Relaxed structures from a DFT study of the recoil ejection of H from the surface of Si(110), with one H on each top Si atom, then modified (added H: 4.8 per nm²)

They can include metastable forms, forms that only their symmetry keeps from distorting, and reference structures, such as a clean host or a free molecule. Many lattices were held, and may come from another functional. Learned potentials proposed many of the starting structures, and made any amorphous part.

A slab (30 H and 60 Si atoms), relaxed in PBEsol with the first 24 atoms held:
90
Lattice="11.531 0 0 0 10.8715 0 0 0 25.9" pbc="T T F"
H 0 0.874 2
H 3.844 0.874 2
H 7.687 0.874 2
H 1.922 3.203 2
H 5.766 3.203 2
H 9.609 3.203 2
H 0 6.309 2
H 3.844 6.309 2
H 7.687 6.309 2
H 1.922 8.639 2
H 5.766 8.639 2
H 9.609 8.639 2
Si 0 0 3.214
Si 3.844 0 3.214
Si 7.687 0 3.214
Si 1.922 4.077 3.214
Si 5.766 4.077 3.214
Si 9.609 4.077 3.214
Si 0 5.436 3.214
Si 3.844 5.436 3.214
Si 7.687 5.436 3.214
Si 1.922 9.513 3.214
Si 5.766 9.513 3.214
Si 9.609 9.513 3.214
Si -0.001 1.355 5.13
Si 3.842 1.364 5.119
Si 7.688 1.356 5.135
Si 1.917 2.719 5.129
Si 5.767 2.718 5.125
Si 9.61 2.718 5.13
Si 0.001 6.794 5.13
Si 3.841 6.797 5.126
Si 7.691 6.793 5.13
Si 5.768 8.15 5.122
Si 1.921 8.157 5.138
Si 9.61 8.155 5.131
Si 1.916 4.079 7.047
Si 5.765 4.085 7.037
Si 9.616 4.078 7.048
Si 3.836 5.433 7.039
Si 5.767 9.508 7.034
Si 3.846 10.865 7.022
Si 7.693 5.435 7.051
Si 11.529 5.448 7.058
Si 1.924 9.514 7.064
Si 9.61 9.509 7.053
Si 0 10.87 7.052
Si 7.688 10.865 7.055
Si 3.851 1.377 8.91
Si 5.768 2.725 8.947
Si 5.758 8.114 8.923
Si 0.011 1.358 8.968
Si 7.684 1.369 8.961
Si 1.925 2.721 8.965
Si 9.613 2.712 8.959
Si 0.005 6.815 8.981
Si 3.832 6.776 8.964
Si 7.693 6.785 8.977
Si 1.941 8.169 8.997
Si 9.599 8.165 8.983
H 3.872 0.484 10.128
H 5.734 8.979 10.155
Si 1.918 4.081 10.878
Si 5.767 4.077 10.857
Si 9.603 4.079 10.864
Si 3.844 5.417 10.874
Si 7.683 5.425 10.892
Si 11.521 5.416 10.87
Si 9.575 9.559 10.875
Si 11.518 10.87 10.877
Si 7.803 0.214 10.998
Si 1.699 9.278 11.063
H 6.485 10.499 11.412
H 1.037 8.198 11.888
H 8.186 1.224 12.047
H 11.502 0.882 12.099
H 1.919 3.195 12.097
H 5.77 3.194 12.08
H 9.628 3.225 12.105
H 11.492 6.244 12.128
H 3.856 6.309 12.092
H 9.626 8.693 12.109
H 4.705 9.167 12.254
H 3.721 0.519 12.475
Si 3.434 9.921 12.507
H 6.942 8.006 12.653
Si 7.524 6.644 12.895
H 8.857 6.794 13.565
H 6.608 5.9 13.824
H 2.947 9.569 13.884

A slab (30 H and 60 Si atoms), relaxed in RPBE with the first 24 atoms held:
90
Lattice="11.531 0 0 0 10.8715 0 0 0 25.9" pbc="T T F"
H 0 0.874 2
H 3.844 0.874 2
H 7.687 0.874 2
H 1.922 3.203 2
H 5.766 3.203 2
H 9.609 3.203 2
H 0 6.309 2
H 3.844 6.309 2
H 7.687 6.309 2
H 1.922 8.639 2
H 5.766 8.639 2
H 9.609 8.639 2
Si 0 0 3.214
Si 3.844 0 3.214
Si 7.687 0 3.214
Si 1.922 4.077 3.214
Si 5.766 4.077 3.214
Si 9.609 4.077 3.214
Si 0 5.436 3.214
Si 3.844 5.436 3.214
Si 7.687 5.436 3.214
Si 1.922 9.513 3.214
Si 5.766 9.513 3.214
Si 9.609 9.513 3.214
Si 3.842 1.358 5.144
Si 5.77 8.152 5.144
Si 7.689 1.349 5.166
Si 11.528 1.348 5.159
Si 1.915 2.725 5.155
Si 5.769 2.727 5.155
Si 9.609 2.727 5.16
Si 0 6.79 5.16
Si 3.841 6.79 5.153
Si 7.694 6.783 5.165
Si 1.922 8.164 5.169
Si 9.609 8.164 5.161
Si 3.844 -0.001 7.076
Si 7.686 0 7.123
Si 11.529 0.003 7.117
Si 1.912 4.076 7.104
Si 5.766 4.081 7.102
Si 9.617 4.074 7.116
Si 3.835 5.442 7.1
Si 7.695 5.447 7.132
Si 11.53 5.466 7.129
Si 1.923 9.504 7.137
Si 5.767 9.497 7.086
Si 9.607 9.5 7.122
Si 3.854 1.374 8.99
Si 1.925 2.725 9.049
Si 5.771 2.735 9.044
Si 5.758 8.12 9.007
Si 0.011 1.349 9.068
Si 7.683 1.361 9.067
Si 9.612 2.722 9.063
Si 0.01 6.817 9.094
Si 3.836 6.77 9.06
Si 7.693 6.782 9.103
Si 1.951 8.185 9.12
Si 9.598 8.178 9.094
H 3.864 0.479 10.195
H 5.718 9.004 10.214
Si 0.002 0.006 11.014
Si 1.92 4.067 10.997
Si 5.768 4.067 10.991
Si 9.596 4.081 11.002
Si 3.845 5.415 10.999
Si 11.524 5.414 11.008
Si 9.579 9.569 11.016
Si 7.792 0.219 11.136
Si 7.675 5.442 11.067
Si 1.724 9.285 11.226
H 6.486 10.491 11.538
H 1.063 8.211 12.045
H 11.514 0.904 12.219
H 8.146 1.225 12.19
H 1.93 3.174 12.208
H 5.752 3.166 12.196
H 9.632 3.212 12.227
H 3.849 6.302 12.214
H 9.621 8.701 12.241
H 11.509 6.234 12.266
H 4.704 9.186 12.52
H 3.726 0.535 12.687
Si 3.435 9.943 12.728
H 6.934 7.98 12.933
Si 7.524 6.621 13.129
H 8.858 6.762 13.791
H 6.621 5.852 14.045
H 2.913 9.603 14.092
